Computed values

strontium hafnium selenide in I4/mcm / LDA / computed smallest direct gap: 0.825 eV
C$_{5}$H$_{5}$Br$_{2}$N in Pca2$_{1}$ / GW (G0W0@r²SCAN) / computed smallest direct gap: 5.168 eV